Calculated properties

Within harmonic transition-state theory on optB88-vdW//rev-vdW-DF2, the reaction NH3* + F* → NH2* + HF* on Ru(0001) precovered with 13.8 O per nm² (in-plane cell area 1.02 nm²) (remark: the same calculation in rev-vdW-DF2 missed its lab check on clean surfaces' barriers; the layer rearranges into a higher form than its reference, and a lower one may exist) is found to have a log₁₀(k_1/s⁻¹), forward step, per site with θ = 1 for each adsorbed reactant, T = 200 °C of 8.6, a log₁₀(k_1/s⁻¹), forward step, per site with θ = 1 for each adsorbed reactant, T = 300 °C of 9.2, a log₁₀(k_1/s⁻¹), forward step, per site with θ = 1 for each adsorbed reactant, T = 400 °C of 9.7 and a log10 of the backward rate constant in site⁻¹ s⁻¹ at 300 °C and unit coverages of 6.2.